Crystal, Symmetry, Case, Theory, Remark, ΔHf [eV atom⁻¹]
Ta3Ag, P4/mmm, -, r2SCAN, -, 0.23
YLuTa2N4, P-6m2, "m/n superlattice, m = 2, n = 2", AM05, doubtful: it includes the strain energy of another functional's geometry, -1.78
NaAgCdS2, P3m1, -, WC, -, -0.61
LiYCu2P2, P-3m1, -, PBEsol, -, -0.86